{"formula": "ScPtCu", "sg": "I4mm", "xc": "TM", "density of states within about 0.2 eV of the Fermi level [states/eV per atom]": 0.546, "mean Fermi velocity [10⁵ m/s]": 4.263}